Computed values

film of tetragonal NiF2(110) on rhombohedral CuInO2(01-12) by r2SCAN+rVV10 -> work of separation 0.734 J/m², shortest distance across 2.14 Å, interface dipole 1.08 eV
fluorite-type CaF2(111) covered by Cd(0001) by r2SCAN+rVV10 (remark: this method failed a lab check: a work of adhesion's change between two substrates) -> work of separation 0.340 J/m², work of adhesion (at most twice the metal's surface energy) 0.339 J/m², contact angle 105 degrees
film of tetragonal V3B2(201) on D03 Fe3Si(110) by r2SCAN+rVV10 -> work of separation 5.24 J/m², shortest distance across 2.03 Å, contact potential -0.244 eV
film of zinc-blende AgI(100) on monoclinic TaON(11-1) by r2SCAN+rVV10 -> work of separation 0.393 J/m², shortest distance across 2.31 Å, interface dipole 0.555 eV
film of bcc Cr(100) on antiferroelectric PbZrO3(001) by r2SCAN+rVV10 (remark: this method failed a lab check: work of separation) -> work of separation 2.47 J/m²
film of CaF2-type NiSi2(111) on cubic CoSi2(111) by r2SCAN+rVV10 -> work of separation 3.54 J/m², shortest distance across 2.23 Å, contact potential -0.648 eV
Im-3m W(110) on Fd-3m SrPd2(110) by r2SCAN+rVV10 -> work of separation 3.49 J/m², shortest distance across 2.49 Å, contact potential 1.09 eV
Fm-3m Cu(110) on I-42m Cu2ZnSiTe4(110) by r2SCAN+rVV10 (remark: this method failed a lab check: work of separation) -> work of separation 1.51 J/m²
W(110) on Ta-ended TaN(0001) (tungsten carbide structure) by r2SCAN+rVV10 -> work of separation 6.88 J/m², work of adhesion (at most twice the metal's surface energy) 6.88 J/m², contact angle 40.7 degrees, spacing 2.38 Å
Fm-3m Mg2Si(110) on Pnma Ca3SiO(001) by r2SCAN+rVV10 -> work of separation 1.18 J/m², shortest distance across 2.74 Å, interface dipole 1.49 eV
P-3m1 PdTe2(0001) on Fm-3m Cu(111), fit 4 by r2SCAN+rVV10 -> work of separation 1.72 J/m², shortest distance across 2.46 Å, contact potential -0.0216 eV
Ga2O3(01−12) (corundum type) covered by Cu(111) by r2SCAN+rVV10 (remark: this method failed a lab check: a work of adhesion's change between two substrates) -> work of separation 1.42 J/m², work of adhesion (at most twice the metal's surface energy) 1.42 J/m², contact angle 103 degrees